Formula	System	Theory	Remark	Zn 2p3/2 core ionization energy (relative to the vacuum level of the surface with no adsorbate, calibrated using one experimental peak) [eV]
hydroxyl-covered wurtzite-type ZnO(0001) bearing 5.6 bridge-bonded OH groups per square nanometer	surface Zn atom (bonded to 3 O, and to N of the adsorbate; 1.2 Å below the adsorbate-free surface's top heavy atom; one of 2 alike) beside intact adsorbed SiMe2(NMe2)2, coverage 0.92 per nm²	r2SCAN ΔSCF on r2SCAN+rVV10 geometries	its lab check passed, but had no case like this; the slab has an unscreened polarization field; the slab's own field lowers the top's lines by roughly 0.2 eV against the substrate's; its calibration, in a metal, may not carry over; a bond of the surface opens	1024.28